Computed values

Compound  Space group  Functional  E_form [eV/atom]
monoclinic La2ZrS5  C2/c  DFT (r2SCAN)  -2.2